At the r2SCAN ΔSCF level, Si on B's site next to interstitial H in cubic BAs [F-43m] (charge 0, atom: As with 3 B at 2.07 Å and 1 Si at 2.43 Å, 2.4 Å from the defect) (remark: such values missed their lab check; one k-point can split like atoms by about 0.3 eV) shows an As 3d binding energy shift with respect to the pristine bulk of -0.36 eV, an As 3d BE shift due to initial-state effects, relative to the perfect lattice of -0.26 eV and a screening contribution to the As 3d binding-energy shift with respect to the pristine crystal of -0.10 eV.